[HISS] a Ge dangling bond (backed by three Ge) with added Cl near the interface of GeO2 on Ge(001), 1.5 Å into the Ge from interface 2 (remark: one site in one model; shallow levels aren't counted; a lower structure may be missing): charge state stable for all Fermi levels in the Ge band gap = 0.00 e